Computed values

ZrO₂ (polar orthorhombic Pca2₁) doped with Er on 6.25% of the cation sublattice and charge-balanced by vacancies on 1.56% of O sites, (111)-oriented film at +2% biaxial strain, single Zr₃₀Er₂O₆₃ special quasirandom structure by HSE06 on r2SCAN+rVV10 geometries (remark: not checked against measurements; 4f levels left out) => calculated energy band gap (counting any defect levels) 4.91 eV
baddeleyite (ZrO₂), silicon–hydrogen complex (Si_Zr–Hᵢ), charge 0, spin 1/2, about C1 symmetry, nucleus: Zr with 7 O at 2.04 to 2.27 Å, 3.37 Å from the atom with the most spin by HSE (remark: this charge is never the stable one) => C_Q(⁹¹Zr) -15.6 MHz, η 0.59, spin-up minus spin-down electron count in the atom's Voronoi cell 0.008 electrons, site-projected net spin of s character (PAW sphere) 0.002 electrons, p-orbital spin population in the atom's PAW sphere 0.001 electrons, d contribution to the site's PAW-sphere spin magnetisation 0.006 electrons
bare TiO₂-terminated tetragonal SrTiO₃(001) after adsorption of 2.5 HBr per nm², cell area 1.21 nm² by r2SCAN+rVV10 (remark: a rebuilt layer, which a real surface needn't reach) => mean net atomic charge (Bader) of added Br with 1 Ti neighbors -0.61 e, average Br–Ti bond length of added Br bonded to 1 Ti 2.473 Å
amorphous indium gallium zinc oxide with an atomic ratio of In:Ga:Zn = 1:2:1, O atom (bonded to 1 In, 1 Ga and 2 Zn; to 1 In, 1 Ga and 1 Zn without the defect; 3.97 Å from the defect) at interstitial H (charge -1; as H on metal; nearest metals Ga at 1.6 Å, Zn at 2.2 Å, Zn at 2.6 Å, Ga at 3.1 Å and Ga at 3.2 Å) by r²SCAN (remark: not checked against measurements; a learned potential made the glass; usually not the lowest form at this charge; includes a lasting rearrangement of the glass; without the cell's charged background, about 0.2 eV higher per unit of positive charge; with the core hole its sign may differ) => O 1s binding energy shift in the initial-state approximation, relative to the O mean in the pristine film -0.49 eV, initial-state ΔBE(O 1s) vs. the same atom without the defect 0.13 eV
amorphous In-Zn oxide (In:Zn = 1:2), O atom (neighbours Zn at 1.91 Å (which has 4 O), In at 2.09 Å (5 O), In at 2.21 Å (5 O), In at 2.46 Å (5 O); 2.91 Å from the defect) at an O vacancy holding one H (charge +1; as H on metal; the missing O was bonded to 3 In and 2 Zn; nearest metals Zn at 1.9 Å, In at 2.1 Å, In at 2.5 Å, In at 2.7 Å and Zn at 2.7 Å) by HSE06 ΔSCF on r2SCAN geometries (remark: not checked against measurements; a learned potential made the glass; without the cell's charged background, about 0.2 eV higher per unit of positive charge) => ΔBE(O 1s) relative to the O mean in the defect-free film 0.12 eV
amorphous In-Ga mixed oxide with a molar In-to-Ga ratio of 1:1, Ga atom (bonded to 4 O; 3.70 Å from the defect) at interstitial H (charge -1; as a hydroxyl; nearest metals Ga at 2.4 Å, In at 2.5 Å, In at 2.6 Å, Ga at 3.1 Å and In at 3.2 Å) by r²SCAN (remark: not checked against measurements; a learned potential made the glass; metals trap two of the electrons, and in HSE06 such forms are almost never as stable as charge +1; includes a lasting rearrangement of the glass; without the cell's charged background, about 0.2 eV higher per unit of positive charge; with the core hole its sign may differ) => Ga 1s binding energy shift in the initial-state approximation, relative to the Ga mean in the pristine film -0.16 eV, initial-state ΔBE(Ga 1s) vs. the same atom without the defect -0.09 eV
C [Fd3̄m], germanium–magnesium complex (GeC–MgC), charge -1, spin 1/2, about Cs symmetry, nucleus: C with 4 C at 1.52 to 1.55 Å, 4.27 Å from the atom with the most spin by DD-PBE0 on HSE06 geometries => ¹³C Fermi contact term a 20.4 MHz, axial component b of the carbon-13 hyperfine tensor (A∥ = a + 2b) 1.19 MHz, spin-up minus spin-down electron count in the atom's Voronoi cell 0.013 electrons
4H-SiC [P6₃mc], pair made of fluorine substituting for carbon and vanadium substituting for silicon, 4H polytype, charge +3, spin 1/2, on the quasi-cubic site of C and the quasi-cubic site of Si, about C1 symmetry, nucleus: Si with 4 C at 1.85 to 1.94 Å and 1 V at 2.62 Å, 2.62 Å from the atom with the most spin by HSE (remark: the isotropic part lacks core polarization) => ²⁹Si isotropic hyperfine coupling constant -33.1 MHz, anisotropic ²⁹Si hyperfine constant b (A∥ = a + 2b) -1.15 MHz
product complex of the gas-phase ligand exchange Mo((CH3)3CN)2(N(CH3)2)2 + AlH(CH3)2 → MoH((CH3)3CN)2(N(CH3)2) + Al(N(CH3)2)(CH3)2, singlet spin state by ωB97M-V//ωB97X-D3(BJ) (remark: not checked against measurements) => relative enthalpy ΔH at 298 K (isolated reactants taken as zero) -221.5 kJ mol⁻¹
amorphous Ga-Zn mixed oxide with a molar Ga-to-Zn ratio of 1:1, O atom (neighbours Ga at 1.86 Å (which has 4 O), Ga at 1.87 Å (4 O), Zn at 1.96 Å (4 O)), non-defective cell, melt-quench realization 1, spectrum broadened by 1 eV, photon energies calibrated using the experimental ZnO peak by LAK with a full core hole on r2SCAN geometries (remark: not checked against measurements; a learned potential made the glass) => O K-edge absorption intensity at the top of peak 1 of 2 (as a cross section) 1.28 Mb, O K-edge absorption cross section at the 2nd of 2 peaks 0.72 Mb
near-interface O vacancy with added SH, for a-SiO₂ on a-InGaZnO₄, 0.8 Å into the a-InGaZnO₄ from interface 1 by r²SCAN (remark: one site in one model; the passivant doesn't stay bonded at the defect; this method missed its lab check) => O–H interatomic distance, q = +5 0.981 Å, O-H stretch harmonic vibrational frequency in the +5 charge state 3491 cm-1, anharmonic oxygen-hydrogen stretching wavenumber, charge +5 3280 cm-1, harmonic O-D stretch wavenumber at charge state +5 2542 cm-1, anharmonic stretch wavenumber of the O-D bond, charge +5 2429 cm-1
O* on EtCp-precovered Rh(211) (1.7 EtCp/nm²), A = 1.78 nm² by rev-vdW-DF2 => minimum adsorbate–surface O–Rh distance 1.89 Å
oxidative attack of HO₂⁻ on the Si–Si bond of the SiH₂(SiH₃)–SiH₃ cluster model of Si in water, with 4 extra water molecules treated explicitly, 1 mol L⁻¹ etchant, oxidation via a multistep mechanism by LC-ωPBE-D3(BJ)/SMD//B3LYP-D4 (remark: this method missed its lab check) => effective activation Gibbs energy at 25 °C (maximum rise above the lowest preceding minimum, reactants included) 73.7 kJ mol⁻¹, lg(k/s⁻¹) per bond from Eyring theory at 25 °C and c(etchant) = 1 mol/L -0.1
Si(111) with a monolayer of H (one on each outermost Si atom), etch step (*Si)2SiBr2 → the surface without it + SiBr2(g) (SiBr2 leaving; once the site has reacted with 1 HBr), in-plane cell area of 1.15 nm² by rev-vdW-DF2//r2SCAN+rVV10 (remark: not checked against measurements) => reaction energy, products adsorbed (before desorption) 2.09 eV
amorphous In-Ga-Zn oxide (In:Ga:Zn = 1:3:2), O atom (bonded to 1 In and 2 Ga; 3.55 Å from the defect) at interstitial H (charge +1; as a hydroxyl; nearest metals Zn at 2.2 Å, Zn at 2.4 Å, In at 2.6 Å, Zn at 2.6 Å and Ga at 2.9 Å) by r²SCAN (remark: not checked against measurements; a learned potential made the glass; without the cell's charged background, about 0.2 eV higher per unit of positive charge; with the core hole its sign may differ) => O 1s binding energy shift in the initial-state approximation, relative to the O mean in the pristine film 0.15 eV, initial-state ΔBE(O 1s) vs. the same atom without the defect -0.16 eV
As substituting for Si at the (114)[1-10] symmetric tilt grain boundary in C11b MoSi2, one solute atom per 0.81 nm² by GGA-PBEsol (remark: not checked against measurements) => solute segregation energy to the energetically preferred site from a substitutional site in bulk MoSi₂ (negative if bound) -0.47 eV